Calculated properties

- surface step W(CH₃)Cl₅* + H* → WCl₅* + CH₄* on the (110) face of tungsten: r2SCAN+rVV10//rev-vdW-DF2 (remark: the same calculation in rev-vdW-DF2 missed its lab check; the path may rise further; the barrier may be far too high, as the path may not begin at the reactant's lowest pose; only an estimate, as no saddle converged) activation barrier from reactants adsorbed at infinite separation 0.24 eV